- boron subarsenide (B6As), N incorporated on the As sublattice: hybrid DFT (HSE06) transition level above valence band (0/-1) 2.45 eV, transition level below conduction band (0/-1) 0.95 eV, transition level above valence band (-1/-2) 3.27 eV, transition level below conduction band (-1/-2) 0.14 eV
- BiOBr monolayer contacted by TaC(100): r2SCAN+rVV10 with HSE06 band edges (remark: this method failed a lab check: a barrier's change between two contacts, against spectra) electron barrier -0.678 eV
- BiClTe on MgPSe3: HSE06 with a spin-orbit shift computed lower sheet's gap 3.039 eV, computed upper sheet's gap 1.337 eV
- tetragonal AgCu2NbSe4 (#111): GW (G0W0@r2SCAN) computed band gap 2.2 eV
- orthorhombic BaCa2WN4 (#31): DFT (r2SCAN) hole polaron mass 5.7 m_e
- tetragonal LaFe4Si4 (#87): DFT (r2SCAN) elastic constant (C13) 48.0 GPa
- MgAuGa5 (P4/mmm), 197Au Mössbauer spectrum: DFT (r2SCAN) quadrupole splitting (Au) 0.69 mm/s, field gradient Vzz (Au) 6.52 ×10²¹ V/m², field gradient's asymmetry (Au) 0.00
- tetragonal Mn2Co4Ga2C (#139): r2SCAN+SOC magnetic anisotropy constant -0.056 MJ/m³, magnetic anisotropy energy -0.0059 meV per magnetic atom